Simulation summary

Within PBEsol on HSE06 geometries, oxygen-site tellurium in monoclinic HfO<sub>2</sub> in P2<sub>1</sub>/c (charge +1, spin 1/2, on the O site with 3 Hf at a mean 2.08 Å, about C1 symmetry, nucleus: O with 3 Hf at 2.05 to 2.16 Å, 3.18 Å from the atom with the most spin) (remark: this charge is never the stable one) is found to have an isotropic ¹⁷O hyperfine coupling a of -7.51 MHz, an axial ¹⁷O hyperfine coupling b (A∥ = a + 2b) of -3.28 MHz, a quadrupole coupling eQVzz/h of ¹⁷O of -0.79 MHz and a net spin on the atom (in its Voronoi cell) of 0.033 electrons.

Within DFT-HSE06, the complex formed by aluminum-site magnesium and aluminum-site magnesium in sapphire (Al<sub>2</sub>O<sub>3</sub>) (charge +1, spin 3/2, about C1 symmetry, nucleus: O with 2 Al at 1.83 to 1.97 Å and 2 Mg at 1.99 to 2.28 Å, with the most spin, mean of 2 alike) (remark: the ground state is unsure) is found to have an isotropic ¹⁷O hyperfine coupling a of -14.2 MHz, an axial ¹⁷O hyperfine coupling b (A∥ = a + 2b) of -36.4 MHz, a quadrupole coupling eQVzz/h of ¹⁷O of -12.5 MHz, a field-gradient asymmetry η of 0.07, a net spin on the atom (in its Voronoi cell) of 0.703 electrons and a net s spin on the atom (in its PAW sphere) of 0.011 electrons.

The complex formed by hafnium-site gallium and zirconium-site aluminum in ZrHfO<sub>4</sub> in Pc (polar orthorhombic phase, Hf and Zr in alternate (001) planes, charge -1, spin 1/2, about C1 symmetry, nucleus: O with 1 Al at 1.98 Å, 1 Zr at 2.02 Å and 1 Hf at 2.10 Å, 2.52 Å from the atom with the most spin) was studied in DFT-HSE06 (remark: this charge is never the stable one), where its isotropic ¹⁷O hyperfine coupling a equals -11.9 MHz, its axial ¹⁷O hyperfine coupling b (A∥ = a + 2b) equals -9.42 MHz, its quadrupole coupling eQVzz/h of ¹⁷O equals -1.52 MHz, its field-gradient asymmetry η equals 0.77, its net spin on the atom (in its Voronoi cell) equals 0.052 electrons and its net s spin on the atom (in its PAW sphere) equals 0.002 electrons.

Within r2SCAN on HSE06 geometries, the complex formed by germanium-site gallium and germanium-site aluminum in rutile GeO<sub>2</sub> in P4<sub>2</sub>/mnm (charge -1, spin 1/2, about Cs symmetry, nucleus: O with 2 Ge at 1.86 to 1.88 Å and 1 Al at 1.88 Å, 2.6 Å from the atom with the most spin, mean of 2 alike) (remark: in a test radical the isotropic part was over 25% off the all-electron value) is found to have an isotropic ¹⁷O hyperfine coupling a of -6.17 MHz and an axial ¹⁷O hyperfine coupling b (A∥ = a + 2b) of -8.19 MHz.

The complex formed by a fluorine interstitial defect and oxygen-site sulfur in alpha-quartz SiO<sub>2</sub> in P3<sub>2</sub>21 (charge 0, spin 1/2, about C1 symmetry, nucleus: O with 2 Si at 1.61 Å, 3.26 Å from the atom with the most spin) was studied in DFT-HSE06, where its isotropic ¹⁷O hyperfine coupling a equals -3.38 MHz, its axial ¹⁷O hyperfine coupling b (A∥ = a + 2b) equals -1.08 MHz, its quadrupole coupling eQVzz/h of ¹⁷O equals -5.50 MHz, its field-gradient asymmetry η equals 0.17, its net spin on the atom (in its Voronoi cell) equals 0.008 electrons and its net p spin on the atom (in its PAW sphere) equals 0.004 electrons.

Within PBEsol on HSE06 geometries, zirconium-site technetium in m-ZrO<sub>2</sub> (charge -1, spin 1, about C1 symmetry, nucleus: O with 2 Zr at 2.00 to 2.13 Å and 1 Tc at 2.02 Å, 2.02 Å from the atom with the most spin) is found to have an isotropic ¹⁷O hyperfine coupling a of -0.06 MHz, an axial ¹⁷O hyperfine coupling b (A∥ = a + 2b) of -3.03 MHz, a quadrupole coupling eQVzz/h of ¹⁷O of -2.37 MHz and a net spin on the atom (in its Voronoi cell) of 0.046 electrons.

The complex formed by magnesium-site scandium and oxygen-site fluorine in MgO (charge +1, spin 1/2, about C2v symmetry, nucleus: O with 5 Mg at 2.04 to 2.13 Å and 1 Sc at 2.20 Å, 2.2 Å from the atom with the most spin, mean of 2 alike) was studied in PBEsol on HSE06 geometries, where its isotropic ¹⁷O hyperfine coupling a equals -13.3 MHz, its axial ¹⁷O hyperfine coupling b (A∥ = a + 2b) equals -3.33 MHz, its quadrupole coupling eQVzz/h of ¹⁷O equals -0.19 MHz and its net spin on the atom (in its Voronoi cell) equals 0.031 electrons.

Ga on In's site next to interstitial O in bixbyite In2O3 in Ia-3 (charge +1, spin 1/2, on the In site with 6 O at a mean 2.19 Å, about C1 symmetry, nucleus: O with 3 In at 2.11 to 2.26 Å and 1 Ga at 2.21 Å, 2.61 Å from the atom with the most spin) was studied in r2SCAN on HSE06 geometries (remark: in a test radical the isotropic part was over 25% off the all-electron value), where its isotropic ¹⁷O hyperfine coupling a equals -3.96 MHz and its axial ¹⁷O hyperfine coupling b (A∥ = a + 2b) equals -5.84 MHz.

The complex formed by gallium-site beryllium and gallium-site beryllium in beta-Ga<sub>2</sub>O<sub>3</sub> (charge -1, spin 1/2, on the Ga site with 4 O at a mean 1.84 Å and the Ga site with 4 O at a mean 1.84 Å, about Cs symmetry, nucleus: O with 2 Be at 1.81 Å and 1 Ga at 2.12 Å, with the most spin) was studied in DFT-HSE06, where its isotropic ¹⁷O hyperfine coupling a equals -61.0 MHz, its axial ¹⁷O hyperfine coupling b (A∥ = a + 2b) equals -133 MHz, its quadrupole coupling eQVzz/h of ¹⁷O equals -13.5 MHz, its field-gradient asymmetry η equals 0.08, its net spin on the atom (in its Voronoi cell) equals 0.889 electrons and its net s spin on the atom (in its PAW sphere) equals 0.014 electrons.

Within DFT-HSE06, titanium-site vanadium in anatase (TiO<sub>2</sub>) (charge 0, spin 1/2, about Cs symmetry, nucleus: O with 2 Ti at 1.91 to 1.97 Å and 1 V at 1.95 Å, 1.95 Å from the atom with the most spin, mean of 2 alike) is found to have an isotropic ¹⁷O hyperfine coupling a of 2.17 MHz, an axial ¹⁷O hyperfine coupling b (A∥ = a + 2b) of -3.65 MHz, a quadrupole coupling eQVzz/h of ¹⁷O of -1.86 MHz, a field-gradient asymmetry η of 0.36, a net spin on the atom (in its Voronoi cell) of 0.016 electrons and a net p spin on the atom (in its PAW sphere) of 0.004 electrons.

Zn on La's site in hexagonal La2O3 in P-3m1 (charge +2, spin 3/2, about C3v symmetry, nucleus: O with 4 La at 2.29 to 2.47 Å, 4.93 Å from the atom with the most spin, mean of 3 alike) was studied in DFT-HSE06 (remark: a lower, rearranged state exists; the ground state is unsure), where its isotropic ¹⁷O hyperfine coupling a equals -1.04 MHz, its axial ¹⁷O hyperfine coupling b (A∥ = a + 2b) equals -1.10 MHz, its quadrupole coupling eQVzz/h of ¹⁷O equals -0.46 MHz, its field-gradient asymmetry η equals 0.80, its net spin on the atom (in its Voronoi cell) equals 0.019 electrons and its net s spin on the atom (in its PAW sphere) equals 0.001 electrons.

Within PBEsol on HSE06 geometries, yttrium-site bismuth in cubic Y<sub>2</sub>O<sub>3</sub> in Ia-3 (charge -3, spin 1/2, on the Y site with 6 O at a mean 2.28 Å, about C1 symmetry, nucleus: O with 4 Y at 2.23 to 2.33 Å, 3.49 Å from the atom with the most spin) (remark: this charge is never the stable one) is found to have an isotropic ¹⁷O hyperfine coupling a of -11.6 MHz, an axial ¹⁷O hyperfine coupling b (A∥ = a + 2b) of -3.15 MHz, a quadrupole coupling eQVzz/h of ¹⁷O of -1.18 MHz and a net spin on the atom (in its Voronoi cell) of 0.037 electrons.